{"compound": "amorphous In-Ga oxide (In:Ga = 2:1)", "system": "O atom (bonded to 4 In at 2.18 to 2.38 Å), defect-free, quenched sample 4", "method": "r²SCAN with semicore states", "remark": "such values missed their lab check; a learned potential made the glass", "¹⁷O quadrupole coupling constant (C_Q) [MHz]": -3.03}
{"compound": "amorphous gallium zinc oxide with an atomic Ga:Zn ratio of 1:1", "system": "O atom (bonded to 1 Ga and 3 Zn; 3.99 Å from the defect) at interstitial H (charge +1; as a hydroxyl; nearest metals Zn at 2.4 Å, Ga at 2.4 Å, Zn at 2.4 Å, Ga at 2.6 Å and Zn at 3.0 Å)", "method": "LAK on r²SCAN geometries", "remark": "such values missed their lab check; a learned potential made the glass", "¹⁷O quadrupole coupling constant (C_Q) [MHz]": 3.66}
{"compound": "amorphous oxide with a metal composition of In:Ga:Zn = 1:3:6", "system": "O atom (bonded to 2 Ga and 1 Zn; 3.32 Å from the defect) at two interstitial H from a split H2 (charge 0; as one H on metal and a hydroxyl; the metals nearest to either H are Zn at 1.7 Å, Zn at 1.8 Å, Ga at 2.3 Å, Zn at 2.5 Å and In at 2.7 Å)", "method": "LAK on r²SCAN geometries", "remark": "such values missed their lab check; a learned potential made the glass", "¹⁷O quadrupole coupling constant (C_Q) [MHz]": 5.00}
{"compound": "amorphous indium zinc oxide with an atomic In:Zn ratio of 1:2", "system": "O atom (bonded to 2 In and 2 Zn; 2.83 Å from the defect) at interstitial H (charge -1; as a hydroxyl; nearest metals In at 2.5 Å, In at 2.6 Å, In at 2.8 Å, In at 2.9 Å and In at 3.3 Å)", "method": "r²SCAN", "remark": "such values missed their lab check; a learned potential made the glass; metals trap two of the electrons, and in HSE06 such forms are almost never as stable as charge +1; includes a lasting rearrangement of the glass", "¹⁷O quadrupole coupling constant (C_Q) [MHz]": -0.96, "electric-field-gradient (EFG) asymmetry η": 0.42}
{"compound": "amorphous oxide with a metal composition of In:Ga:Zn = 1:2:1", "system": "O atom (bonded to 3 Ga; to 3 Ga and 1 Zn without the defect; 3.59 Å from the defect) at an O vacancy with two H 2.2 and 4.7 Å away (charge +2; as one H on metal and a hydroxyl; the missing O was bonded to 2 In, 1 Ga and 1 Zn; the metals nearest to the vacant site are Zn at 2.0 Å, Ga at 2.1 Å, In at 2.5 Å, In at 2.9 Å and Ga at 3.2 Å)", "method": "LAK on r²SCAN geometries", "remark": "such values missed their lab check; a learned potential made the glass", "¹⁷O quadrupole coupling constant (C_Q) [MHz]": 3.59}
{"compound": "amorphous oxide with a metal composition of In:Ga:Zn = 1:1:2", "system": "O atom (bonded to 1 In, 1 Ga and 1 Zn; 2.82 Å from the defect) at an O vacancy with one H 4.8 Å away (charge -1; as H on metal; the missing O was bonded to 1 In and 2 Zn; the metals nearest to the vacant site are In at 1.4 Å, Zn at 2.0 Å, Zn at 2.5 Å, Zn at 3.1 Å and Zn at 3.3 Å)", "method": "HSE06 on r²SCAN geometries", "remark": "such values missed their lab check; a learned potential made the glass; metals trap two of the electrons, and in HSE06 such forms are almost never as stable as charge +1", "¹⁷O quadrupole coupling constant (C_Q) [MHz]": -4.95}
{"compound": "amorphous indium zinc oxide with an atomic In:Zn ratio of 1:5", "system": "O atom (neighbours Zn at 1.91 Å (which has 4 O), Zn at 1.92 Å (4 O), Zn at 1.95 Å (3 O), Zn at 2.01 Å (4 O); 2.63 Å from the defect) at an O vacancy holding one H (charge +1; as H on metal; the missing O was bonded to 4 Zn; nearest metals Zn at 1.9 Å, Zn at 2.0 Å, Zn at 2.0 Å, Zn at 2.6 Å and In at 3.0 Å)", "method": "r²SCAN", "remark": "such values missed their lab check; a learned potential made the glass", "¹⁷O quadrupole coupling constant (C_Q) [MHz]": 1.22, "electric-field-gradient (EFG) asymmetry η": 0.47}
{"compound": "amorphous indium zinc oxide with an atomic In:Zn ratio of 2:1", "system": "O atom (bonded to 3 In and 1 Zn; 2.82 Å from the defect) at interstitial H (charge -1; as H on metal; nearest metals In at 1.8 Å, In at 1.9 Å, In at 3.0 Å, In at 3.4 Å and Zn at 3.7 Å)", "method": "r²SCAN", "remark": "such values missed their lab check; a learned potential made the glass; usually not the lowest form at this charge; includes a lasting rearrangement of the glass", "¹⁷O quadrupole coupling constant (C_Q) [MHz]": 2.31, "electric-field-gradient (EFG) asymmetry η": 0.88}
{"compound": "amorphous gallium zinc oxide with an atomic Ga:Zn ratio of 1:2", "system": "O atom (bonded to 2 Ga and 1 Zn; 3.45 Å from the defect) at an O vacancy (charge +2; the missing O was bonded to 1 Ga and 3 Zn; nearest metals Zn at 2.3 Å, Zn at 2.4 Å, Zn at 2.7 Å, Ga at 3.0 Å and Ga at 3.5 Å)", "method": "LAK on r²SCAN geometries", "remark": "such values missed their lab check; a learned potential made the glass", "¹⁷O quadrupole coupling constant (C_Q) [MHz]": 5.16}
{"compound": "amorphous oxide with a metal composition of In:Ga:Zn = 2:3:1", "system": "O atom (of a hydroxyl; neighbours Zn at 1.96 Å (which has 4 O), Zn at 2.13 Å (5 O); H at 0.970 Å; 0.97 Å from the defect) at interstitial H (charge -1; as a hydroxyl; nearest metals Zn at 2.3 Å, Zn at 2.4 Å, Ga at 2.5 Å, Ga at 2.6 Å and Zn at 2.7 Å)", "method": "r²SCAN", "remark": "such values missed their lab check; a learned potential made the glass; metals trap two of the electrons, and in HSE06 such forms are almost never as stable as charge +1", "¹⁷O quadrupole coupling constant (C_Q) [MHz]": -5.24, "electric-field-gradient (EFG) asymmetry η": 0.74}
{"compound": "amorphous indium gallium oxide with an atomic In:Ga ratio of 3:1", "system": "O atom (bonded to 4 In at 2.18 to 2.35 Å), quenched structure 6, no defects", "method": "r²SCAN with semicore states", "remark": "such values missed their lab check; a learned potential made the glass; the sign means little, as η is near 1", "¹⁷O quadrupole coupling constant (C_Q) [MHz]": 2.35}
{"compound": "amorphous indium gallium oxide with an atomic In:Ga ratio of 1:1", "system": "O atom (bonded to 2 In and 2 Ga; 2.99 Å from the defect) at interstitial H (charge +1; as a hydroxyl; nearest metals Ga at 2.5 Å, In at 2.7 Å, In at 2.7 Å, Ga at 2.8 Å and In at 3.1 Å)", "method": "LAK on r²SCAN geometries", "remark": "such values missed their lab check; a learned potential made the glass; the sign means little, as η is near 1", "¹⁷O quadrupole coupling constant (C_Q) [MHz]": -2.58}
{"compound": "a-Ga₂O₃", "system": "O atom (bonded to 3 Ga; 3.61 Å from the defect) at interstitial H (charge +1; as a hydroxyl; nearest metals Ga at 2.4 Å, Ga at 2.7 Å, Ga at 3.1 Å, Ga at 3.3 Å and Ga at 3.3 Å)", "method": "r²SCAN", "remark": "such values missed their lab check; a learned potential made the glass", "¹⁷O quadrupole coupling constant (C_Q) [MHz]": 6.22, "electric-field-gradient (EFG) asymmetry η": 0.06}
{"compound": "amorphous Ga-Zn oxide (Ga:Zn = 5:1)", "system": "O atom (bonded to 3 Ga; 3.83 Å from the defect) at an O vacancy (charge +2; the missing O was bonded to 3 Ga; nearest metals Ga at 2.0 Å, Ga at 2.1 Å, Ga at 2.7 Å, Ga at 2.7 Å and Zn at 3.2 Å)", "method": "r²SCAN", "remark": "such values missed their lab check; a learned potential made the glass", "¹⁷O quadrupole coupling constant (C_Q) [MHz]": 4.58, "electric-field-gradient (EFG) asymmetry η": 0.38}
{"compound": "amorphous In-Ga-Zn oxide (In:Ga:Zn = 1:3:2)", "system": "O atom (bonded to 2 Ga and 1 Zn; 3.59 Å from the defect) at an O vacancy (charge 0; the missing O was bonded to 1 Ga and 3 Zn; nearest metals Zn at 1.2 Å, Ga at 1.4 Å, Zn at 3.0 Å, Zn at 3.2 Å and Ga at 3.2 Å)", "method": "LAK on r²SCAN geometries", "remark": "such values missed their lab check; a learned potential made the glass; includes a lasting rearrangement of the glass", "¹⁷O quadrupole coupling constant (C_Q) [MHz]": 4.86}
{"compound": "amorphous oxide with a metal composition of In:Ga:Zn = 5:1:6", "system": "O atom (bonded to 1 Ga and 2 Zn; 3.33 Å from the defect) at interstitial H (charge +1; as a hydroxyl; nearest metals In at 2.5 Å, In at 2.6 Å, In at 2.7 Å, Ga at 2.7 Å and Zn at 3.0 Å)", "method": "r²SCAN", "remark": "such values missed their lab check; a learned potential made the glass", "¹⁷O quadrupole coupling constant (C_Q) [MHz]": 5.35, "electric-field-gradient (EFG) asymmetry η": 0.34}
{"compound": "amorphous indium zinc oxide with an atomic In:Zn ratio of 1:3", "system": "O atom (bonded to 2 In and 2 Zn at 1.95 to 2.32 Å), quenched structure 5, no defects", "method": "LAK on r²SCAN geometries", "remark": "such values missed their lab check; a learned potential made the glass", "¹⁷O quadrupole coupling constant (C_Q) [MHz]": 2.57}
{"compound": "amorphous oxide with a metal composition of In:Ga:Zn = 10:1:1", "system": "O atom (bonded to 2 In and 1 Ga; to 3 In and 1 Ga without the defect; 3.55 Å from the defect) at interstitial H (charge +1; as a hydroxyl; nearest metals Ga at 2.4 Å, In at 2.6 Å, In at 2.8 Å, In at 2.9 Å and Zn at 3.2 Å)", "method": "r²SCAN", "remark": "such values missed their lab check; a learned potential made the glass; includes a lasting rearrangement of the glass", "¹⁷O quadrupole coupling constant (C_Q) [MHz]": 4.15, "electric-field-gradient (EFG) asymmetry η": 0.67}
{"compound": "amorphous gallium zinc oxide with an atomic Ga:Zn ratio of 2:1", "system": "O atom (bonded to 2 Ga and 1 Zn at 1.84 to 2.14 Å), quenched structure 5, no defects", "method": "LAK on r²SCAN geometries", "remark": "such values missed their lab check; a learned potential made the glass", "¹⁷O quadrupole coupling constant (C_Q) [MHz]": 4.23}
{"compound": "amorphous indium zinc oxide with an atomic In:Zn ratio of 1:1", "system": "O atom (bonded to 2 In and 2 Zn; 3.00 Å from the defect) at an O vacancy with one H 3.6 Å away (charge -1; as H on metal; the missing O was bonded to 1 In and 3 Zn; the metals nearest to the vacant site are In at 2.0 Å, Zn at 2.1 Å, In at 2.4 Å, In at 2.6 Å and Zn at 3.1 Å)", "method": "HSE06 on r²SCAN geometries", "remark": "such values missed their lab check; a learned potential made the glass; it may ionize in a larger cell; metals trap two of the electrons, and in HSE06 such forms are almost never as stable as charge +1", "¹⁷O quadrupole coupling constant (C_Q) [MHz]": 1.58}
{"compound": "amorphous oxide with a metal composition of In:Ga:Zn = 1:4:1", "system": "O atom (bonded to 1 Ga and 2 Zn; 3.63 Å from the defect) at an O vacancy holding two H (charge 0; as two H on metals; the missing O was bonded to 1 In, 1 Ga and 1 Zn; nearest metals Zn at 2.1 Å, Ga at 2.2 Å, In at 2.6 Å, Ga at 2.8 Å and Zn at 3.1 Å)", "method": "r²SCAN", "remark": "such values missed their lab check; a learned potential made the glass", "¹⁷O quadrupole coupling constant (C_Q) [MHz]": -3.48, "electric-field-gradient (EFG) asymmetry η": 0.86}
{"compound": "amorphous indium gallium oxide with an atomic In:Ga ratio of 1:2", "system": "O atom (bonded to 1 In and 2 Ga; 3.17 Å from the defect) at an O vacancy (charge 0; the missing O was bonded to 1 In and 2 Ga; nearest metals Ga at 1.6 Å, In at 1.7 Å, Ga at 1.9 Å, Ga at 3.0 Å and Ga at 3.4 Å)", "method": "LAK on r²SCAN geometries", "remark": "such values missed their lab check; a learned potential made the glass", "¹⁷O quadrupole coupling constant (C_Q) [MHz]": 5.82}
{"compound": "amorphous oxide with a metal composition of In:Ga:Zn = 5:1:3", "system": "O atom (bonded to 3 In and 1 Zn; to 3 In without the defect; 3.63 Å from the defect) at an O vacancy with one H 3.7 Å away (charge +1; as H on metal; the missing O was bonded to 3 In and 1 Zn; the metals nearest to the vacant site are Zn at 1.6 Å, In at 2.1 Å, In at 2.6 Å, Zn at 3.0 Å and In at 3.0 Å)", "method": "HSE06 on r²SCAN geometries", "remark": "such values missed their lab check; a learned potential made the glass", "¹⁷O quadrupole coupling constant (C_Q) [MHz]": 3.68}
{"compound": "amorphous oxide with a metal composition of In:Ga:Zn = 3:1:1", "system": "O atom (bonded to 2 In and 1 Ga at 1.83 to 2.14 Å), quenched structure 6, no defects", "method": "r²SCAN with semicore states", "remark": "such values missed their lab check; a learned potential made the glass", "¹⁷O quadrupole coupling constant (C_Q) [MHz]": 4.10}
{"compound": "amorphous In-Zn oxide (In:Zn = 5:1)", "system": "O atom (bonded to 3 In; 3.79 Å from the defect) at interstitial H (charge -1; as a hydroxyl; nearest metals Zn at 2.2 Å, In at 2.3 Å, In at 2.6 Å, In at 2.8 Å and In at 3.4 Å)", "method": "HSE06 on r²SCAN geometries", "remark": "such values missed their lab check; a learned potential made the glass; it may ionize in a larger cell; metals trap two of the electrons, and in HSE06 such forms are almost never as stable as charge +1", "¹⁷O quadrupole coupling constant (C_Q) [MHz]": 5.94}
{"compound": "amorphous oxide with a metal composition of In:Ga:Zn = 4:2:3", "system": "O atom (bonded to 1 In, 1 Ga and 1 Zn; 3.03 Å from the defect) at interstitial H (charge -1; as a hydroxyl; nearest metals Zn at 2.4 Å, In at 2.7 Å, In at 2.8 Å, In at 2.8 Å and Ga at 3.4 Å)", "method": "r²SCAN", "remark": "such values missed their lab check; a learned potential made the glass; it may ionize in a larger cell; metals trap two of the electrons, and in HSE06 such forms are almost never as stable as charge +1; includes a lasting rearrangement of the glass", "¹⁷O quadrupole coupling constant (C_Q) [MHz]": 2.99, "electric-field-gradient (EFG) asymmetry η": 0.62}
{"compound": "amorphous indium gallium oxide with an atomic In:Ga ratio of 1:5", "system": "O atom (bonded to 3 Ga; 3.39 Å from the defect) at an O vacancy holding one H (charge +1; as H on metal; the missing O was bonded to 1 In and 2 Ga; nearest metals Ga at 1.7 Å, In at 2.2 Å, Ga at 2.8 Å, Ga at 3.0 Å and Ga at 3.3 Å)", "method": "r²SCAN", "remark": "such values missed their lab check; a learned potential made the glass; includes a lasting rearrangement of the glass", "¹⁷O quadrupole coupling constant (C_Q) [MHz]": 5.62, "electric-field-gradient (EFG) asymmetry η": 0.21}
{"compound": "amorphous oxide with a metal composition of In:Ga:Zn = 4:1:1", "system": "O atom (bonded to 2 In and 1 Ga at 1.84 to 2.17 Å) (the lower in coupling of 2 such), quenched structure 6, no defects", "method": "LAK on r²SCAN geometries", "remark": "such values missed their lab check; a learned potential made the glass", "¹⁷O quadrupole coupling constant (C_Q) [MHz]": 4.52}
{"compound": "amorphous oxide with a metal composition of In:Ga:Zn = 2:1:3", "system": "O atom (bonded to 2 In, 1 Ga and 1 Zn; 3.31 Å from the defect) at an O vacancy (charge +2; the missing O was bonded to 1 Ga and 2 Zn; nearest metals Zn at 2.0 Å, Ga at 2.4 Å, Zn at 2.7 Å, Zn at 2.8 Å and Ga at 3.3 Å)", "method": "HSE06 on r²SCAN geometries", "remark": "such values missed their lab check; a learned potential made the glass; includes a lasting rearrangement of the glass", "¹⁷O quadrupole coupling constant (C_Q) [MHz]": 3.09}
{"compound": "amorphous oxide with a metal composition of In:Ga:Zn = 2:1:2", "system": "O atom (bonded to 2 In and 1 Ga; to 2 In, 1 Ga and 1 Zn without the defect; 2.79 Å from the defect) at an O vacancy holding one H (charge -1; as H on metal; the missing O was bonded to 3 In and 1 Ga; nearest metals Ga at 1.8 Å, In at 2.2 Å, In at 2.4 Å, In at 2.5 Å and Ga at 3.4 Å)", "method": "LAK on r²SCAN geometries", "remark": "such values missed their lab check; a learned potential made the glass; it may ionize in a larger cell; metals trap two of the electrons, and in HSE06 such forms are almost never as stable as charge +1", "¹⁷O quadrupole coupling constant (C_Q) [MHz]": 3.22}
{"compound": "amorphous oxide with a metal composition of In:Ga:Zn = 2:1:1", "system": "O atom (bonded to 2 In and 2 Ga; 3.08 Å from the defect) at an O vacancy (charge 0; the missing O was bonded to 1 In, 2 Ga and 1 Zn; nearest metals Ga at 1.6 Å, Ga at 1.6 Å, In at 2.2 Å, Zn at 2.4 Å and In at 3.7 Å)", "method": "r²SCAN", "remark": "such values missed their lab check; a learned potential made the glass", "¹⁷O quadrupole coupling constant (C_Q) [MHz]": -3.05, "electric-field-gradient (EFG) asymmetry η": 0.56}
{"compound": "a-InGaZnO₄", "system": "O atom (bonded to 2 In and 1 Zn; 2.93 Å from the defect) at interstitial H (charge -1; as H on metal; nearest metals Zn at 1.6 Å, In at 1.9 Å, Zn at 2.5 Å, Ga at 3.5 Å and Ga at 3.5 Å)", "method": "r²SCAN", "remark": "such values missed their lab check; a learned potential made the glass; usually not the lowest form at this charge", "¹⁷O quadrupole coupling constant (C_Q) [MHz]": 5.13, "electric-field-gradient (EFG) asymmetry η": 0.68}